* AlCsSb₄ (#62): r2SCAN+rVV10 net magnetization 0.00 μB per atom
* PoSe3 (Cmcm): optB86b-vdW net magnetization 0.00 μB per atom
* Cu3AsS3 (P213): DFT-r2SCAN net magnetization 0.00 μB per atom
* Cu₂Pb₃O₄ (#128): r2SCAN+U net magnetization 0.00 μB per atom
* Mo₂Ta₂C₃ (#12): DFT-r2SCAN net magnetization 0.00 μB per atom
* Bi6Sn4Te5 (P-3m1): r2SCAN+rVV10 net magnetization 0.00 μB per atom
* CsRb₂Hf₃Ge₃TaO₁₆ (#8): r2SCANh net magnetization 0.00 μB per atom
* TeS (#154): r2SCAN+D4 net magnetization 0.00 μB per atom